When HfAl2 (Fd-3m, cubic) is calculated with r2SCAN, the near-Fermi-level density of states (DOS, window half-width ≈ 0.2 eV) is 0.240 states/eV per atom, the shear modulus (VRH average) is 105.7 GPa, the polycrystalline Young's modulus (Hill) is 248.9 GPa, the stiffness matrix element C11 is 282.0 GPa, the stiffness matrix element C12 is 52.17 GPa and the stiffness matrix element C44 is 99.91 GPa.